First-principles data

CaScAuTe3 (P21/m, No. 11), lead atom occupying a scandium lattice site, 1 in every 4 substituted by BEEF-vdW -> calculated largest spacing between adjacent energy levels near the Fermi level 0.267 eV, calculated HOMO-LUMO gap 0.000 eV
TiIr2Ga (I4/mmm, No. 139), (100) surface plane, 6.1 Å thick film by optPBE-vdW -> density of states within about 0.2 eV of the Fermi energy 0.909 states/eV per atom
Ni7GaP2 (I4/mmm, No. 139), (100) surface plane, 3.6 Å thick film by optPBE-vdW -> E_vac − EF 4.91 eV
Zr2Co2Au (P4/mbm, No. 127) by HSE06 -> density of states within about 0.2 eV of the Fermi energy 0.645 states/eV per atom
ZrTa5Mo6 (Immm), (001) surface, 6.8 Å film by EAM (force field) -> specific surface energy 2.21 J/m²
Ag3SbO4 (P4122, No. 91) by PBEsol+D3(BJ) (remark: doubtful: the gap is so narrow that the bands may be crossed or inverted) -> calculated Eg 0.06 eV
RaCd2Sb2 (P-3m1, No. 164) by PBEsol -> C33 66.29 GPa, C44 7.00 GPa, polycrystalline Poisson's ratio ν (Hill average) 0.344, longitudinal sound speed in the polycrystalline material 2.902 km/s, transverse sound velocity vt of the polycrystalline aggregate 1.416 km/s, θD from the mean sound velocity 148.1 K
Mn2Ge (P63/mmc, No. 194), gallium atom occupying a germanium lattice site, 1 in every 12 substituted by PBEsol -> cell length a 4.113 Å, lattice constant c 4.982 Å, average bond length at the dopant site (11 nearest neighbors) 2.577 Å, atomic volume change ΔΩ/Ω0 0.251 %
orthorhombic CaTiO3 (Pnma), Bi substituting for Ti, 1 in 8 by HSE06 (remark: doubtful: it includes the strain energy of another functional's geometry) -> substitution energy E_sub 9.02 eV
Sb2Se2Te (R3m, No. 160), phosphorus atom occupying a selenium lattice site (6-fold site), 1 in every 14 substituted by PBEsol+D3(BJ) (remark: doubtful: it includes the strain energy of another functional's geometry) -> substitution energy E_sub 1.10 eV
arsenopyrite-type FeAsSe, (010) surface plane, 8.7 Å thick film by PBEsol -> E_vac − EF 4.73 eV
Nb2MoRu (Fm-3m, No. 225) by rMS-RPBEl -> density of states within about 0.4 eV of the Fermi energy 0.475 states/eV per atom
TaMoN (P4/nmm, No. 129), manganese atom occupying a molybdenum lattice site, 1 in every 8 substituted by PBEsol -> density of states within about 0.4 eV of the Fermi energy 0.328 states/eV per atom
Ti5Ge3 (P63/mcm, No. 193), cadmium atom occupying a germanium lattice site, 1 in every 12 substituted by r2SCAN -> cell length a 7.576 Å, lattice constant c 5.225 Å, average bond length at the dopant site (11 nearest neighbors) 2.822 Å, atomic volume change ΔΩ/Ω0 1.341 %
Cd3Zn2S3Te2 (Cm, No. 8), (010) surface plane, 8.3 Å thick film by HISS -> EA 3.51 eV
YPd2Si2, (100) film, about 8 Å thick by optB86b-vdW (remark: doubtful) -> density of states within about 0.2 eV of the Fermi energy 0.588 states/eV per atom
NbCoP (Pnma, No. 62) by HSE06 -> calculated Eg 0.00 eV
Ca2AgIn8 (P4/mmm, No. 123), neutral indium vacancy (site 2 of 3), periodic cell with 33 atoms by PBEsol -> density of states within about 0.4 eV of the Fermi energy 0.432 states/eV per atom
CuAg3Au4O8 (Pm, No. 6) by LDA -> density of states within about 0.4 eV of the Fermi energy 0.344 states/eV per atom
Ag4Sn2Se5 (R-3m) by r2SCAN+D3(BJ)-ATM -> formation energy per atom -0.16 eV atom⁻¹
BaSr2CaTe4 (P2/m, No. 10), chlorine atom occupying a tellurium lattice site (next to 2 Ba, 1 Ca and 3 Sr), 1 in every 16 substituted by HSE06 (remark: doubtful: it includes the strain energy of another functional's geometry) -> substitution energy E_sub 0.17 eV
HfW2MoSi7As (Amm2), middle pair by r2SCAN+rVV10 -> density of states within about 0.4 eV of the Fermi energy 0.246 states/eV per atom
YRh2As2 (P4/nmm, No. 129), (100) surface plane, 4.2 Å thick film by HSE06 -> E_vac − EF 4.27 eV
Ti5Pd (P4/mmm, No. 123), neutral titanium self-interstitial, Ti-rich environment, 24 atoms per supercell by PET-MAD-S 1.6 (machine-learned potential) -> defect formation energy 2.80 eV
Cd2HgZnTe4 (Amm2, No. 38), vanadium atom occupying a zinc lattice site, 1 in every 4 substituted by r2SCAN -> cell length a 4.626 Å, unit-cell parameter b 9.118 Å, lattice constant c 12.81 Å, average bond length at the dopant site (4 nearest neighbors) 2.764 Å, atomic volume change ΔΩ/Ω0 0.587 %
HgZnTe2 (Pna21), (010) surface, 8.9 Å film by PET-MAD-S 1.6 (machine-learned potential) -> specific surface energy 0.24 J/m²
LaAu2GaSn (P4/nmm, No. 129), (100) surface plane, 6.8 Å thick film by PBEsol -> density of states within about 0.2 eV of the Fermi energy 0.673 states/eV per atom
LaPd4In2 (I4/mmm) by optB86b-vdW (remark: doubtful: it includes the strain energy of another functional's geometry) -> formation energy per atom -0.69 eV atom⁻¹
ordered Hf0.5Ti0.5Nb3 (Cmmm, No. 65), tantalum atom occupying a niobium lattice site (next to 2 Hf, 10 Nb and 2 Ti), 1 in every 24 substituted by r2SCAN -> cell length a 6.626 Å, unit-cell parameter b 9.443 Å, lattice constant c 4.682 Å, average bond length at the dopant site (14 nearest neighbors) 3.060 Å, atomic volume change ΔΩ/Ω0 0.030 %
K4CdBi2 (R-3m, No. 166), (11-20) surface plane, 9.1 Å thick film by N12-SX -> calculated lowest direct band-gap energy E_dir 0.609 eV
Ta3S5 (P1), Cl substituting for S (site 7 of 10), 1 in 20 by SOGGA -> substitution energy E_sub 0.47 eV
Ti2VSi2Ge (Cmmm) by r2SCAN -> density of states within about 0.4 eV of the Fermi energy 0.602 states/eV per atom